DFT results

Compound  Space group  System  Method  Result
MgLa2FeO6  C2/m  -  PBEsol  N(E) within ~0.2 eV of EF 0.535 states/eV per atom; spin polarisation near the Fermi level -100 %; maximum site-projected spin moment 1.665 Bohr magnetons
TiNbNi₂Cu₂  P3̄m1, No. 164  in the TiNbNi₂Zn₂ lattice  r²SCAN  N(E) within ~0.2 eV of EF 0.932 states/eV per atom